First-principles data

r2SCAN-D4//ωB97X-D3(BJ) run on exchange reaction NbF₅(g) + SiH(CH₃)₃(g) → NbHF₄(g) + SiF(CH₃)₃(g) (remark: not checked against measurements) finished: activation enthalpy at 298 K (from separated reactants, singlet path) = 48.3 kJ/mol
ωB97M-V/SMD//B3LYP-D4 run on B(OH)₂–OPO(OH)₂ in an aqueous environment, unreacted, with the bond to be attacked shown as a dash finished: B-O Wiberg bond order (bond to the leaving group) = 0.86, intrinsic atomic orbital charge on the central B = 1.01 e, intrinsic atomic orbital charge on the leaving O = -0.83 e, HOMO energy = -11.485 eV, LUMO energy (may be a diffuse state) = 0.544 eV
r²SCAN run on the (11-22)[1-100] symmetric tilt grain boundary in hcp Zr (remark: not checked against measurements) finished: work of cleaving the perfect crystal on the boundary's planes = 3.72 J/m²
transition-state theory on rev-vdW-DF2//r2SCAN+rVV10 run on amorphous HfO₂ surface with an OH density of 6.7 nm⁻², reaction O-H* + Hf(NEtMe)4 → O-Hf(NEtMe)3* + HNEtMe (Hf(NEtMe)4 = tetrakis(ethylmethylamido)hafnium) at a full inhibitor layer of acetylacetone (enol) (bound by Hacac + OH* → C5H7O2* + H2O; 3.3 per nm²), less one molecule per cell,, 1.19 nm² supercell, gas pressure 10 Pa (remark: not checked against measurements; crowded by its periodic images; one patch of a glass that a learned potential made; with estimated vibrations) finished: log10 of the net rate per site in s⁻¹, ignoring competing reactions (150 °C) = -23.4, log10 of the net rate per site in s⁻¹, ignoring competing reactions (250 °C) = -20.6, log10 of the net rate per site in s⁻¹, ignoring competing reactions (350 °C) = -18.7
LAK ΔSCF on r2SCAN geometries run on amorphous 5:1:6 indium-gallium-zinc oxide, In atom (with a share of the trapped electrons; neighbours O at 2.12, 2.13 and 2.28 Å; nearest metal Zn at 2.59 Å; 2.67 Å from the defect) at interstitial H (charge -1; as a hydroxyl; nearest metals In at 2.6 Å, Zn at 2.6 Å, In at 2.7 Å, Zn at 2.7 Å and In at 2.8 Å) (remark: not checked against measurements; a learned potential made the glass; the structure isn't a minimum in HSE06; it may ionize in a larger cell; metals trap two of the electrons, and in HSE06 such forms are almost never as stable as charge +1; without the cell's charged background, about 0.2 eV higher per unit of positive charge) finished: core-level In 3d binding-energy shift (relative to its element's mean in the defect-free film) = -0.37 eV
HSE06 on r2SCAN+rVV10 geometries run on 180° DW on (31-40) in wurtzite-type BN, IDB*, kink density 1 per 3.5 cells, wall displacement via kink migration, εxx = εyy = -2% with z along the polar axis (remark: not checked against measurements) finished: wall energy = 1000.1 mJ/m², barrier for the whole wall to move one step = 511.7 mJ/m²
scalar-relativistic LDA run on an isolated pair of neutral He and S atoms, lowest electronic state found, head-on collision, by centre-of-mass energy (remark: not checked against measurements) finished: distance of closest approach (at 1 eV) = 1.579 Å, distance of closest approach (at 3 eV) = 1.130 Å, distance of closest approach (at 10 eV) = 0.912 Å, distance of closest approach (at 30 eV) = 0.724 Å, distance of closest approach (at 100 eV) = 0.521 Å, distance of closest approach (at 300 eV) = 0.3382 Å
ωB97X-D3(BJ) run on gaseous GeH3(NEt2), name: (diethylamino)germane finished: largest H-Ge-N angle = 112 degrees
r2SCAN ΔSCF on HSE06 geometries run on a-Al₂O₃/β-Ga₂O₃(-201), Ga atom (bonded to 3 O at 1.78 to 1.81 Å and 1 F at 1.95 Å; bonded to the added F; 0.5 Å into the β-Ga2O3 from the interface) at an O vacancy with added F (charge +1; 1.1 Å into the β-Ga2O3 from the interface) in a stack (remark: atoms' shifts narrowly missed their lab check; one small model of the interface; the glass has partly ordered) finished: core-level Ga 2p binding-energy shift (relative to the same atom without the defect) = 1.06 eV
harmonic transition-state theory on r2SCAN+rVV10//rev-vdW-DF2 run on dissociation of adsorbed CH₃CH into adsorbed CH₃C and adsorbed H on the Ru/Si-terminated (110) surface of CsCl-type RuSi (remark: the same calculation in rev-vdW-DF2 missed its lab check on barriers) finished: log10 of the forward rate constant in s⁻¹ (200 °C) = 11.6, log10 of the forward rate constant in s⁻¹ (300 °C) = 11.9, log10 of the forward rate constant in s⁻¹ (400 °C) = 12.1, log10 of the backward rate constant in s⁻¹ (300 °C, per site at unit coverages) = 9.7
r²SCAN run on c-In₂O₃, Oᵢ center, charge 0, C1 symmetry, atom: the defect's O, with 1 O and 2 In as neighbours finished: single-atom (Einstein) wavenumber (stiffest axis, with all other atoms held) = 689 cm-1, single-atom (Einstein) wavenumber (middle axis, with all other atoms held) = 508 cm-1, single-atom (Einstein) wavenumber (softest axis, with all other atoms held) = 208 cm-1
GGA-PBEsol run on alpha-Al2O3 [R-3c], Ag on Al's site, charge -2, Ag relaxed off the site finished: distance from Ag to O (the 3 nearest O among the neighbors of Ag and of its starting site) = 2.06 Å, stretching force constant between Ag and O (the 3 nearest O among the neighbors of Ag and of its starting site) = 11.3 eV/Å², distance from Ag to O (the 4th to 6th nearest O among the neighbors of Ag and of its starting site) = 2.53 Å, stretching force constant between Ag and O (the 4th to 6th nearest O among the neighbors of Ag and of its starting site) = 2.1 eV/Å²
HSE run on sinoite (Si₂N₂O), Hᵢ-O_N complex, charge -1, spin 1/2, about C1 symmetry, nucleus: Si with 1 O at 1.76 Å, 3 N at 1.77 to 1.82 Å and 1 Si at 2.48 Å, with the most spin (remark: this charge is never the stable one; the isotropic part lacks core polarization) finished: principal ²⁹Si hyperfine value (smallest in size) = -431 MHz, principal ²⁹Si hyperfine value (middle in size) = -438 MHz, principal ²⁹Si hyperfine value (largest in size) = -520 MHz
optB86b-vdW on r2SCAN geometries run on WC [P-6m2], Co migration by the vacancy mechanism, on W's site, paired with a vacancy of W (remark: not checked against measurements) finished: solute-vacancy binding energy (positive if they attract) = 0.32 eV
PBEsol (partly with r2SCAN force constants) + T-matrix and Boltzmann transport run on wurtzite AlN [P63mc], C on Al's site, charge +1, no free-carrier scattering, 1e20 defects/cm³ (remark: the same calculation in r2SCAN missed its lab check on dopants that give free carriers; the defect's scattering is probably a little low) finished: lattice thermal conductivity at 300 K (perpendicular to c) = 224 W/(m K), lattice thermal conductivity at 300 K (along c) = 203 W/(m K)
r2SCAN+rVV10 run on wurtzite Al₀.₆₇Sc₀.₃₃N doped with 8.33% Y on the cation sites, (0001) layer biaxially strained by -2%, one Al₂₈Sc₁₆Y₄N₄₈ quasirandom cell, no configurational averaging finished: mean Born effective charge of Al (perpendicular to c) = 2.65 e, mean Born effective charge of Al (along c) = 2.72 e, mean Born effective charge of Sc (perpendicular to c) = 3.04 e, mean Born effective charge of Sc (along c) = 3.22 e, mean Born effective charge of Y (perpendicular to c) = 3.25 e, mean Born effective charge of Y (along c) = 3.35 e
r2SCAN+rVV10 run on Ca (single atom) / free-standing pristine 1L 1H-WSe₂, in its adsorbed configuration finished: Bader charge of Ca = 0.99 e, shortest Ca-Se distance = 2.90 Å
r²SCAN run on Ti₂N [P4₂/mnm, tetragonal], Cᵢ center, most stable site, C takes a site of N and pushes that atom out, C next to 6 Ti, host N displaced off the lattice sites finished: vibrational energy ħω of C in the fixed host (lowest of three modes) = 68 meV, vibrational energy ħω of C in the fixed host (middle of three modes) = 77 meV, vibrational energy ħω of C in the fixed host (highest of three modes) = 82 meV
rev-vdW-DF2 run on the reaction SiHF* → SiH* + F* on Si-terminated CoSi2(111) (remark: not checked against measurements) finished: reaction energy (each species adsorbed separately) = 0.18 eV
ωB97X-D3(BJ) run on the gas-phase abstraction InCl3 + CH3 → InCl2 + CH3Cl finished: activation entropy at 298 K and 1 bar (from separated reactants, doublet path) = -102.0 J/(mol K), zero-point contribution to the activation enthalpy (from separated reactants, doublet path) = 11.0 kJ/mol
harmonic transition-state theory on r2SCAN+rVV10//rev-vdW-DF2 run on CCCHO* + O* → CCCO* + OH* on Cu(111) (remark: the same calculation in rev-vdW-DF2 missed its lab check on barriers) finished: log10 of the forward rate constant in s⁻¹ (200 °C, per site at unit coverages) = 2.9, log10 of the forward rate constant in s⁻¹ (300 °C, per site at unit coverages) = 4.7, log10 of the forward rate constant in s⁻¹ (400 °C, per site at unit coverages) = 5.9, log10 of the backward rate constant in s⁻¹ (300 °C, per site at unit coverages) = 3.0
DD-r2SCAN run on C [Fd-3m], interstitial C next to interstitial H, in its lowest form at each charge finished: lowest principal value of the elastic dipole (positive if it expands the crystal) (charge -1, Fermi level at the valence band top) = 19.5 eV, middle principal value of the elastic dipole (positive if it expands the crystal) (charge -1, Fermi level at the valence band top) = 22.1 eV, highest principal value of the elastic dipole (positive if it expands the crystal) (charge -1, Fermi level at the valence band top) = 72.9 eV
LAK on r2SCAN geometries run on InGaZnO₄ (amorphous), O atom (bonded to 2 In and 1 Zn; 3.47 Å from the defect) at interstitial H (charge +1; as a hydroxyl; nearest metals Ga at 2.4 Å, Ga at 2.7 Å, Zn at 2.7 Å, Ga at 2.8 Å and Ga at 3.2 Å) (remark: such values missed their lab check; a learned potential made the glass; includes a lasting rearrangement of the glass) finished: quadrupole coupling C_Q of ¹⁷O = 4.56 MHz
rev-vdW-DF2//r2SCAN+rVV10 run on Co(0001) with one atom added on the surface, reaction CoCl2(NH3)* → CoCl2(NH3)(g) at the added Co atom (originally bonded to 3 Co), lateral cell area of 1.31 nm² (remark: not checked against measurements; a state may be metastable) finished: desorption energy of the etch product = 3.00 eV